Computed values

1. amorphous InGaZnO4 (a-InGaZnO4), In atom (bonded to 5 O; 1.90 Å from the defect) at an O vacancy (charge +2; the missing O was bonded to 2 In and 1 Zn; nearest metals In at 1.9 Å, In at 2.3 Å, Zn at 2.4 Å, Ga at 3.4 Å and Ga at 3.5 Å): r²SCAN (remark: such values missed their lab check, which had only other elements; a learned potential made the glass; includes a lasting rearrangement of the glass) ¹¹⁵In nuclear quadrupole coupling constant (C_Q) -371 MHz, EFG asymmetry parameter η 0.27
2. amorphous In-Ga-Zn oxide (In:Ga:Zn = 5:1:3), In atom (bonded to 5 O and 1 H; to 6 O without the defect; 1.99 Å from the defect) at an O vacancy holding two H (charge +2; as one H on metal and a hydroxyl; the missing O was bonded to 2 In and 1 Zn; nearest metals In at 2.0 Å, In at 2.1 Å, Zn at 2.3 Å, In at 3.2 Å and Zn at 3.3 Å): HSE06 on r²SCAN geometries (remark: such values missed their lab check, which had only other elements; a learned potential made the glass; the sign means little, as η is near 1) ¹¹⁵In nuclear quadrupole coupling constant (C_Q) -112 MHz
3. amorphous phase of In-Ga-Zn-O with 1:1:4 cation stoichiometry, In atom (neighbours O at 2.01, 2.08, 2.10 and 2.24 Å; nearest metal Zn at 3.12 Å; 2.66 Å from the defect) at an O vacancy (charge +2; the missing O was bonded to 1 In, 1 Ga and 2 Zn; nearest metals Ga at 2.0 Å, Zn at 2.1 Å, Zn at 2.6 Å, In at 2.7 Å and Zn at 3.2 Å): HSE06 on r²SCAN geometries (remark: such values missed their lab check, which had only other elements; a learned potential made the glass; includes a lasting rearrangement of the glass; the sign means little, as η is near 1) ¹¹⁵In nuclear quadrupole coupling constant (C_Q) -350 MHz, EFG asymmetry parameter η 0.97
4. amorphous In-Ga-Zn oxide (In:Ga:Zn = 2:1:1), In atom (bonded to 6 O at 2.14 to 2.24 Å), defect-free, quenched sample 2: r²SCAN with semicore states (remark: such values missed their lab check, which had only other elements; a learned potential made the glass) ¹¹⁵In nuclear quadrupole coupling constant (C_Q) 132 MHz
5. amorphous phase of In-Ga-Zn-O with 4:1:1 cation stoichiometry, In atom (bonded to 6 O; 3.24 Å from the defect) at an O vacancy holding one H (charge +1; as H on metal; the missing O was bonded to 3 In and 1 Ga; nearest metals In at 2.2 Å, In at 2.3 Å, Zn at 2.8 Å, In at 2.8 Å and Ga at 3.3 Å): r²SCAN (remark: such values missed their lab check, which had only other elements; a learned potential made the glass) ¹¹⁵In nuclear quadrupole coupling constant (C_Q) -179 MHz, EFG asymmetry parameter η 0.81
6. amorphous In2O3, In atom (bonded to 6 O at 2.09 to 2.44 Å), defect-free, quenched sample 4: r²SCAN with semicore states (remark: such values missed their lab check, which had only other elements; a learned potential made the glass) ¹¹⁵In nuclear quadrupole coupling constant (C_Q) 236 MHz
7. amorphous In-Zn mixed oxide with a molar In-to-Zn ratio of 1:1, In atom (bonded to 5 O; 2.58 Å from the defect) at interstitial H (charge +1; as a hydroxyl; nearest metals Zn at 2.2 Å, Zn at 2.4 Å, Zn at 2.5 Å, In at 2.6 Å and In at 2.7 Å): LAK on r²SCAN geometries (remark: such values missed their lab check, which had only other elements; a learned potential made the glass; includes a lasting rearrangement of the glass; the sign means little, as η is near 1) ¹¹⁵In nuclear quadrupole coupling constant (C_Q) -202 MHz
8. amorphous phase of In-Ga-Zn-O with 1:3:2 cation stoichiometry, In atom (with a share of the trapped electrons; neighbours O at 2.10, 2.10, 2.16, 2.43 and 2.59 Å; nearest metal Ga at 2.60 Å; 2.71 Å from the defect) at interstitial H (charge -1; as a hydroxyl; nearest metals Zn at 2.4 Å, In at 2.7 Å, Ga at 2.7 Å, Zn at 2.7 Å and In at 2.8 Å): r²SCAN (remark: such values missed their lab check, which had only other elements; a learned potential made the glass; metals trap two of the electrons, and in HSE06 such forms are almost never as stable as charge +1; includes a lasting rearrangement of the glass) ¹¹⁵In nuclear quadrupole coupling constant (C_Q) -312 MHz, EFG asymmetry parameter η 0.57